Calculated properties

- MoTaGe₂Si₂ (space group Amm2, #38): HSE06 volume 14.6 Å³ per atom